Simulation summary

Task: estimate the CHGNet 0.3.0 (machine-learned potential) result for Cd4SeTe5Zn2 in P3m1, No. 156 (+3% biaxial strain parallel to (0001)).
Answer: strain energy Es 4.131 meV atom⁻¹ and average of the two in-plane principal stresses (tension taken as positive) 0.709 GPa